Computed values

[r2SCAN+U, with Eu²⁺ and U = 5 eV] tetragonal EuAl2H8 (space group I-4): position of the lowest empty 4f level by r2SCAN+U = 11.9 eV, position of the highest filled 4f level by r2SCAN+U = 1.4 eV
[r2SCAN+U] trigonal MnNbBr6 (space group P-31m): density = 4.05 g/cm³
[r2SCAN meta-GGA] Sc5Pt3C (space group P63/mcm): density = 8.65 g/cm³, energy above competing phases = 19 meV/atom, cohesive energy = 6.04 eV/atom, states at Fermi level = 0.57 per eV per atom
[r2SCAN meta-GGA] tetragonal LiBa3Bi2 (space group I4/mmm): net magnetic moment = 0.00 μB/atom
[HSE06 hybrid DFT] trigonal RbSrLaI6 (space group P312): computed band gap = 3.87 eV
[r2SCAN meta-GGA] trigonal CsCr(SeO4)2 (space group P-3): density = 3.99 g/cm³, energy above competing phases = -23 meV/atom, cohesive energy = 3.98 eV/atom
[HSE06 hybrid DFT] triclinic LuHfO3F (space group P-1): computed band gap = 6.21 eV
[r2SCAN meta-GGA] tetragonal MnCo2PdN (space group P4mm): volume = 11.5 Å³/atom
[r2SCAN+rVV10] tetragonal Cs4CdBi2 (space group P4_2/mnm): density = 5.10 g/cm³, cohesive energy = 1.83 eV/atom
[r2SCAN meta-GGA] tetragonal CaIr2As2 (space group I4/mmm), spin-paired calculation: density = 10.02 g/cm³, cohesive energy = 5.04 eV/atom, states at Fermi level = 0.36 per eV per atom
[r2SCAN+U] delafossite CuCoO2 (space group R-3m): static dielectric constant = 10.7
[HSE06 hybrid DFT] orthorhombic strontium tetraborate (SrB4O7) (space group Pmn2_1): net magnetic moment = 0.00 μB/atom